Calculated properties

[r²SCAN+rVV10] Mn2RhTe6 (space group P-31m): N(E_F) = 0.25 per eV per atom
[DFT-r2SCAN] Sc₆GaAs₂ (space group P6̄2m): N(E_F) = 0.52 per eV per atom
[r²SCAN+rVV10] YMg₂Sb₂ (space group P3̄m1): N(E_F) = 0.34 per eV per atom
[DFT-r2SCAN] Mg2PdZn2 (space group C2/c): N(E_F) = 0.31 per eV per atom
[r²SCAN+rVV10] Y₃InTe₂ (space group Immm): N(E_F) = 0.22 per eV per atom
[r²SCAN+U] K₄TlNp₃O₁₂ (space group Im3̄m): N(E_F) = 0.024 per eV per atom
[DFT-r2SCAN] Mg2Rh5BeB2 (space group P4/mbm): N(E_F) = 0.28 per eV per atom
[DFT-r2SCAN] CoRh₃Ir₄ (space group C2/m): N(E_F) = 1.01 per eV per atom
[DFT-r2SCAN] CaLaSn (space group P4/nmm): N(E_F) = 0.40 per eV per atom
[DFT-r2SCAN] YCu₂Al₅ (space group Immm): N(E_F) = 0.27 per eV per atom
[DFT-r2SCAN] Cu2Au2Ga (space group Cmc21): N(E_F) = 0.28 per eV per atom
[DFT-r2SCAN] VCuSi (space group Pnma): N(E_F) = 0.29 per eV per atom
[DFT-r2SCAN] Pd2RuO6 (space group P42/mnm): N(E_F) = 0.43 per eV per atom
[DFT-r2SCAN] ZnGa3Al2 (space group P-1): N(E_F) = 0.34 per eV per atom
[DFT-r2SCAN] LuNiSn₄ (space group Cmmm): N(E_F) = 0.37 per eV per atom
[DFT-r2SCAN] TiV₂Pt (space group P4₂/mmc): N(E_F) = 0.73 per eV per atom